Compound & Space group & Case & Functional & Remark & Result \\
\hline
CdNiF$_{4}$ & - & (010) slab, film thickness ca. 10 Å, Miller indices {110} in the underlying tetragonal lattice, Br substitution at the outermost F positions & HSE06 hybrid DFT & doubtful & conduction band minimum below the vacuum level 4.63 eV \\
hexagonal Ru$_{5}$Ir(10-10) & P-62m & film thickness 16.2 Å & HSE06 hybrid DFT & - & average DOS within approximately ±0.2 eV of the Fermi level 0.882 states/eV per atom \\
tetragonal Ni$_{2}$AuSn & I4/mmm & As dopant on a Sn site, 1 of 8 replaced & SevenNet-l3i5 (machine-learned potential) & doubtful: it relaxed to a cell whose proportions differ from the given one's by over 8% & substitution energy E$_{sub}$ 0.47 eV \\
rhombohedral KAsF$_{6}$(11-20) & R-3m & film thickness 3.7 Å & DFT (PBEsol) & - & E$_{vac}$ − E$_{VBM}$ 9.34 eV \\
tetragonal UAsTe & P4/nmm & neutral U vacancy, 24-site supercell, all Δμ = 0 relative to the elemental phases & HSE06 hybrid DFT & doubtful: it includes the strain energy of another functional's geometry & defect formation enthalpy ΔH$_{f}$ 3.49 eV \\
Zn3Ta2O8 & C2/c & B substituting for Zn (site 2 of 2), 1 in 6 & r²SCAN+D3(BJ)-ATM & - & total spin magnetic moment of the cell 1 μ_B; largest on-site spin moment 0.359 μ_B \\
RuCo2CuAl4 & P4/mmm & - & OFR2 & - & average DOS within approximately ±0.4 eV of the Fermi level 0.349 states/eV per atom \\
rhombohedral Zn$_{4}$SSe$_{2}$Te(11-20) & R3m & film thickness 10.0 Å & r2SCAN meta-GGA & - & conduction band minimum below the vacuum level 3.54 eV \\
tetragonal Co$_{5}$Al$_{4}$Ge & P4/mmm & Ni dopant on a Co site (site 2 of 3), 1 of 20 replaced & MACE-MPA-0 (machine-learned potential) & - & substitution energy E$_{sub}$ 0.00 eV \\
orthorhombic Zr$_{3}$CP & Cmcm & - & r²SCAN+SOC & - & average DOS within approximately ±0.4 eV of the Fermi level 0.415 states/eV per atom \\
cubic K$_{2}$SCl$_{6}$ & Fm-3m & neutral Cl on the S site, 36-site supercell, all Δμ = 0 relative to the elemental phases & r2SCAN meta-GGA & - & defect formation enthalpy ΔH$_{f}$ 3.20 eV \\
CaC6 & P63/mmc & - & r²SCAN+SOC & - & average DOS within approximately ±0.4 eV of the Fermi level 0.186 states/eV per atom \\
monoclinic Ba$_{2}$CaMoO$_{6}$(010) & C2/m & film thickness 11.7 Å & HSE12s+SOC & - & conduction band minimum below the vacuum level 2.56 eV \\
CaIn2Bi2 & P63/mmc & Mg substituting for Ca, 1 in 6 & HSE06 hybrid DFT & doubtful: it includes the strain energy of another functional's geometry & substitution energy E$_{sub}$ 1.89 eV \\
tetragonal MgLaPt(100) & P4/nmm & film thickness 8.4 Å & TM & - & WF 3.15 eV \\
tetragonal PdAl$_{4}$Si(110) & I4$_{1}$/amd & film thickness 10.5 Å & HSE06 hybrid DFT & doubtful & average DOS within approximately ±0.2 eV of the Fermi level 0.277 states/eV per atom \\